Q: What does DFT-HSE06 give for Cu on In's site in bixbyite In2O3 (Ia-3) (charge 0, spin 1, on the In site with 6 O at a mean 2.18 Å, about S6 symmetry, nucleus: In with 6 O at 2.18 to 2.19 Å, 5.07 Å from the atom with the most spin, mean of 6 alike)?
A: The quadrupole coupling eQVzz/h of ¹¹⁵In is 155 MHz, the field-gradient asymmetry η is 0.09 and the net spin on the atom (in its Voronoi cell) is 0.000 electrons.

Q: What does r2SCAN on HSE06 geometries give for iridium substituting for gallium (Ir_Ga) in IGZO (InGaZnO₄) (P2/m) (Ga and Zn ordered in rows, charge +1, spin 1/2, about Cs symmetry, nucleus: In with 6 O at 2.16 to 2.23 Å, 5.0 Å from the atom with the most spin, mean of 2 alike)?
A: The quadrupole coupling eQVzz/h of ¹¹⁵In is 178 MHz and the net spin on the atom (in its Voronoi cell) is 0.000 electrons.